First-principles data

HISS gives a Si dangling bond (backed by three O) with added SH near the interface of SiO2 on Si0.75Ge0.25(001) strained to Si (3.6 Å into the amorphous SiO2 from interface 2) (remark: one site in one model; the site was built around H, so may be tight; a lower structure may be missing; its depth differs with its charge; not checked against measurements) an energy released on binding a free SH radical (positive if bound), charge 0 throughout of 4.01 eV, a binding energy of SH (positive for bound) referenced to the free SH radical, EF at the valence-band maximum of Si0.75Ge0.25 of 4.00 eV, an Eb (>0 bound, free SH radical reference) at midgap EF of Si0.75Ge0.25 of 4.01 eV and a binding energy (bound if positive) w.r.t. the free SH radical, n-type limit with EF at the CBM of Si0.75Ge0.25 of 4.01 eV.